Simulation summary

With r2SCAN on HSE06 geometries, we obtain for B on Si's site next to interstitial F in zinc-blende SiGe (space group F-43m) (an ordered alloy, charge -1, spin 1/2, about C3v symmetry, nucleus: F with 1 B at 1.43 Å, part of the defect, 2.2 Å from the atom with the most spin) (remark: this charge is never the stable one; probably depends on the cell's size) a net unpaired spin inside the atomic Voronoi polyhedron of 0.034 electrons.
Calculations on a Zr atom occupying a Hf lattice site neighboring a Ca atom occupying a Hf lattice site in monoclinic HfO₂ (space group P2₁/c) (charge -1, spin 1/2, about C1 symmetry, nucleus: Hf with 7 O at 2.03 to 2.27 Å, 3.99 Å from the atom with the most spin) with HSE06 (remark: this charge is never the stable one) yield a net unpaired spin inside the atomic Voronoi polyhedron of 0.006 electrons, a p-orbital spin population in the atom's PAW sphere of 0.002 electrons and a d-projected spin magnetization within the atom's PAW sphere of 0.003 electrons.
Calculations on an interstitial H atom neighboring a N atom occupying an As lattice site in zinc blende GaAs (charge 0, spin 1/2, about C3v symmetry, nucleus: Ga with 4 As at 2.44 to 2.45 Å, 3.9 Å from the atom with the most spin, mean of 3 alike) with r2SCAN on HSE06 geometries yield a net unpaired spin inside the atomic Voronoi polyhedron of 0.025 electrons.
With DD-PBE0 on HSE06 geometries, we obtain for an As-vacancy complex in diamond-cubic Ge (space group Fd3̄m) (at the measured lattice, charge -2, spin 1/2, about Cs symmetry, nucleus: Ge with 4 Ge at 2.46 to 2.51 Å, 4.45 Å from the atom with the most spin, mean of 2 alike) (remark: probably depends on the cell's size; sensitive to the k-mesh) a net unpaired spin inside the atomic Voronoi polyhedron of 0.013 electrons.
With HSE06, we obtain for an Y atom occupying a Zr lattice site neighboring an Al atom occupying a Hf lattice site in ordered Hf₀.₅Zr₀.₅O₂ (space group Pc) (polar orthorhombic phase, Hf and Zr in alternate (001) planes, charge -1, spin 1/2, about C1 symmetry, nucleus: Y with 7 O at 2.13 to 2.45 Å, part of the defect, 2.45 Å from the atom with the most spin) (remark: this charge is never the stable one) a net unpaired spin inside the atomic Voronoi polyhedron of -0.003 electrons and a d-projected spin magnetization within the atom's PAW sphere of -0.004 electrons.
Calculations on a Mg atom occupying a Si lattice site neighboring a Mg atom occupying a Si lattice site in 4H-SiC (space group P6₃mc) (4H polytype, charge -1, spin 3/2, on the hexagonal site of Si and the quasi-cubic site of Si, about C1 symmetry, nucleus: Si with 4 C at 1.81 to 1.89 Å, 3.89 Å from the atom with the most spin) with HSE06 yield a net unpaired spin inside the atomic Voronoi polyhedron of 0.003 electrons, an integrated s spin density inside the atomic PAW sphere of -0.004 electrons, a p-orbital spin population in the atom's PAW sphere of -0.005 electrons and a d-projected spin magnetization within the atom's PAW sphere of 0.011 electrons.
With PBEsol on HSE06 geometries, we obtain for a substitutional Te impurity neighboring a substitutional Au impurity in diamond cubic Si (charge 0, spin 1/2, about Cs symmetry, nucleus: Si with 4 Si at 2.34 to 2.36 Å, 5.77 Å from the atom with the most spin, mean of 2 alike) a net unpaired spin inside the atomic Voronoi polyhedron of 0.016 electrons.
With HSE06, we obtain for a silicon–oxygen divacancy in zircon-type ZrSiO₄ (charge -3, spin 1/2, about Cs symmetry, nucleus: Zr with 7 O at 2.14 to 2.30 Å, with the most spin) a net unpaired spin inside the atomic Voronoi polyhedron of 0.515 electrons, an integrated s spin density inside the atomic PAW sphere of 0.052 electrons, a p-orbital spin population in the atom's PAW sphere of 0.008 electrons, a d-projected spin magnetization within the atom's PAW sphere of 0.279 electrons and an atomic f spin population ρ_f (PAW sphere) of 0.001 electrons.